Simulation summary

ZnO (zinc oxide) in P3m1 / r2SCAN / phonon cutoff frequency: 563 1/cm / highest LO phonon frequency at Γ: 562 1/cm / phonon band centre: 319 1/cm / Debye temp. (from avg. phonon frequency): 611 K / largest gap in the vibrational density of states (VDOS): 118 1/cm / ZPE: 59.2 meV atom⁻¹; vs experiment: ZnO (wurtzite, P63mc): zone-centre LO phonon 574 cm⁻¹ (A1, bulk, Raman), Debye temperature 419.1 K (298 K, from elastic constants, Hill average of single-crystal elastic constants, ultrasonic pulse)
BaTeF₆ in Fdd2, mobile electrons / HSE06 + spin-orbit coupling / thermoelectric power (TEP) at room temperature with doping of 1e+18 per cubic centimetre: -654 μV/K / thermoelectric power (TEP) at room temperature with doping of 1e+19 per cubic centimetre: -456 μV/K / thermoelectric power (TEP) at room temperature with doping of 1e+20 per cubic centimetre: -261 μV/K / thermoelectric power (TEP) at room temperature with doping of 1e+21 per cubic centimetre: -84 μV/K
Y₄Al₂O₉ (YAM) in P2₁/c / r2SCAN / rms displacement u_rms of O along [100] at T = 298 K: 0.079 Å / rms displacement of O along the b axis at 298 K: 0.080 Å / u_rms,∥c(O, 298 K): 0.086 Å
rubidium scandium telluride RbSc₅Te₈ in C2/m, free holes / HSE06 + spin-orbit coupling / largest ratio of power factor to scattering time at room temperature with a thermopower of at least 100 μV/K in magnitude: 4.0 ×10¹⁰ W/(m K² s)